Q: What does LAK on r2SCAN geometries give for a Ga atom (bonded to 4 O; 2.89 Å from the defect) at an O vacancy holding one H (charge +1; as H on metal; the missing O was bonded to 2 In and 1 Ga; nearest metals In at 2.0 Å, In at 2.2 Å, Ga at 2.9 Å, Ga at 3.1 Å and Zn at 3.2 Å) in low-density a-InGaZnO4 model with ρ = 5.53 g·cm⁻³ (remark: such values missed their lab check; a learned potential made the glass)?
A: The quadrupole coupling C_Q of ⁷¹Ga is 14.5 MHz.